{"compound": "Ti3Rh2In3", "space_group": "P-62m, hexagonal", "method": "DFT-r2SCAN", "heat of formation [eV per atom]": -0.56}
{"compound": "MgGaF5", "space_group": "C2/c, monoclinic", "method": "DFT-r2SCAN", "heat of formation [eV per atom]": -3.24}